Formula, Symmetry, Case, Theory, Remark, Surface energy [J/m2]
Zr₃N₂, No. 160, "(112̄0) surface plane, 9.6 Å slab", HSE06, doubtful: it includes the strain energy of another functional's geometry, 2.19
PdIn₂, No. 70, "(010) surface plane, 4.9 Å slab", WC, doubtful: it includes the strain energy of another functional's geometry, 0.99
Rh₄Ni₃Ge, No. 139, "(100) surface plane, 3.8 Å slab", vdW-DF-C09, doubtful: it includes the strain energy of another functional's geometry, 2.60
ZrRuSb, No. 216, "(110) surface plane, 15.5 Å slab", PBEsol, -, 1.55
Zr₈Bi, No. 139, "(001) surface plane, 8.4 Å slab", PBEsol, -, 1.61
TiMoSi, P-62m, "(10-10) surface, 17.8 Å film", HSE12s, doubtful: it includes the strain energy of another functional's geometry, 2.60
BaAuO2, R-3m, "(11-20) surface, 6.3 Å film", SevenNet-l3i5 (machine-learned potential), -, 0.41
TiWO₃, No. 12, "(001) surface plane, 13.3 Å slab", r2SCAN, -, 1.08